Calculated properties

[PBE] NbTaAsP in Cm, -2.25% equibiaxial strain in (010): longest As–neighbour distance in the first coordination sphere = 2.616 Å, perpendicular strain ε_⊥ along the (010) normal = 2.171 %
[PBEsol] gallium aluminum arsenide Ga3AlAs4 in Pm, -1% equibiaxial strain in (001): longest As–neighbour distance in the first coordination sphere = 2.471 Å, perpendicular strain ε_⊥ along the (001) normal = 0.453 %
[PBEsol] SrCaNi4As4 in C2/m, +1% uniaxial strain along [100]: longest As–neighbour distance in the first coordination sphere = 2.701 Å, ⟨ε_⊥⟩ = -0.238 %
[PBE] Ga6PNAs3Sb in Cm, -1% equibiaxial strain in (010): longest As–neighbour distance in the first coordination sphere = 2.474 Å, perpendicular strain ε_⊥ along the (010) normal = 0.637 %
[r2SCAN] AlGaNAs in Pmm2, uniaxial [100] strain of +1.5%: longest As–neighbour distance in the first coordination sphere = 2.378 Å, ⟨ε_⊥⟩ = -0.474 %
[PBEsol] Pb2AsTaO6 in Amm2, uniaxial [001] strain of +2%: longest As–neighbour distance in the first coordination sphere = 1.793 Å, ⟨ε_⊥⟩ = -0.219 %
[r²SCAN+D3(BJ)] As4S4TeSe in Imm2, -3% uniaxial strain along [100]: longest As–neighbour distance in the first coordination sphere = 2.479 Å, ⟨ε_⊥⟩ = 0.055 %
[PBE+D3(BJ)] As2Sb2SeTe5 in Pm, +1% equibiaxial strain in (001): longest As–neighbour distance in the first coordination sphere = 3.107 Å, perpendicular strain ε_⊥ along the (001) normal = -1.092 %
[PBE] Al2In3As2Sb3 in Imm2, -0.75% equibiaxial strain in (001): longest As–neighbour distance in the first coordination sphere = 2.696 Å, perpendicular strain ε_⊥ along the (001) normal = 0.783 %
[rev-vdW-DF2] NiAsSe3 in C2/m, -1.2% biaxial strain in the (001) plane: longest As–neighbour distance in the first coordination sphere = 2.649 Å, perpendicular strain ε_⊥ along the (001) normal = 2.269 %
[PBE] Zn2As3I in C2/c, -0.75% uniaxial strain along [010]: longest As–neighbour distance in the first coordination sphere = 2.561 Å, ⟨ε_⊥⟩ = 0.211 %
[r2SCAN] In4AlPAs4 in Cm, -2% biaxial strain in the (010) plane: longest As–neighbour distance in the first coordination sphere = 2.617 Å, perpendicular strain ε_⊥ along the (010) normal = 1.427 %